Simulation summary

r2SCAN meta-GGA gives Bi1 Sb5 Sc8 (space group No. 82) a mean Bader basin volume V_Bader of Sc of 13.2 Å3, a mean Bader basin volume V_Bader of Bi of 39.0 Å3 and a mean Bader basin volume V_Bader of Sb of 38.0 Å3.
r2SCAN meta-GGA gives Cs1 F6 Hf1 Rb1 (space group No. 163) a mean Bader basin volume V_Bader of Cs of 38.2 Å3, a mean Bader basin volume V_Bader of Rb of 27.0 Å3, a mean Bader basin volume V_Bader of Hf of 9.8 Å3 and a mean Bader basin volume V_Bader of F of 18.6 Å3.
r2SCAN meta-GGA predicts that Au1 La1 Pd1 (space group No. 63) has a mean Bader basin volume V_Bader of La of 20.9 Å3, a mean Bader basin volume V_Bader of Pd of 22.6 Å3 and a mean Bader basin volume V_Bader of Au of 25.5 Å3.
r2SCAN meta-GGA gives La5Au4Ga (space group P4/mmm) a mean Bader basin volume V_Bader of La of 23.1 Å3, a mean Bader basin volume V_Bader of Au of 30.9 Å3 and a mean Bader basin volume V_Bader of Ga of 29.2 Å3.
r2SCAN meta-GGA gives Al1 K1 O5 W1 (space group No. 15) a mean Bader basin volume V_Bader of K of 17.0 Å3, a mean Bader basin volume V_Bader of Al of 3.7 Å3, a mean Bader basin volume V_Bader of W of 8.6 Å3 and a mean Bader basin volume V_Bader of O of 15.3 Å3.
r2SCAN meta-GGA predicts that Ga1 La2 O7 Sb1 (space group No. 74) has a mean Bader basin volume V_Bader of La of 17.7 Å3, a mean Bader basin volume V_Bader of Ga of 7.7 Å3, a mean Bader basin volume V_Bader of Sb of 9.2 Å3 and a mean Bader basin volume V_Bader of O of 13.4 Å3.
r2SCAN meta-GGA gives ScCoCuGa (space group F-43m) a mean Bader basin volume V_Bader of Sc of 10.2 Å3, a mean Bader basin volume V_Bader of Co of 15.5 Å3, a mean Bader basin volume V_Bader of Cu of 15.3 Å3 and a mean Bader basin volume V_Bader of Ga of 16.0 Å3.
r2SCAN meta-GGA gives YIn2Sn (space group P4/mmm) a mean Bader basin volume V_Bader of Y of 17.2 Å3, a mean Bader basin volume V_Bader of In of 26.5 Å3 and a mean Bader basin volume V_Bader of Sn of 30.0 Å3.
r2SCAN meta-GGA predicts that Ba2 O7 Ta2 (space group No. 12) has a mean Bader basin volume V_Bader of Ba of 26.7 Å3, a mean Bader basin volume V_Bader of Ta of 12.5 Å3 and a mean Bader basin volume V_Bader of O of 20.6 Å3.
r2SCAN meta-GGA gives Ga3 Pd2 Sr1 (space group No. 191) a mean Bader basin volume V_Bader of Sr of 18.1 Å3, a mean Bader basin volume V_Bader of Pd of 20.0 Å3 and a mean Bader basin volume V_Bader of Ga of 17.9 Å3.
r2SCAN+rVV10 gives C12H19NOZn (space group P-1) a mean Bader basin volume V_Bader of N of 13.6 Å3, a mean Bader basin volume V_Bader of H of 7.0 Å3, a mean Bader basin volume V_Bader of Zn of 13.0 Å3, a mean Bader basin volume V_Bader of C of 9.5 Å3 and a mean Bader basin volume V_Bader of O of 13.4 Å3.
r2SCAN meta-GGA predicts that spinel CoRh2S4 has a mean Bader basin volume V_Bader of Co of 13.4 Å3, a mean Bader basin volume V_Bader of Rh of 13.6 Å3 and a mean Bader basin volume V_Bader of S of 19.4 Å3.